With DFT (PBEsol), we obtain for La$_4$Ga$_2$Al$_4$SnGe [Imm2] (remark: doubtful: the cell and its end members may not have kept one structure) a formation energy referenced to the P-6m2 phases of La$_2$GaAl$_2$Ge and La$_2$GaAl$_2$Sn of -1.071 meV atom⁻¹.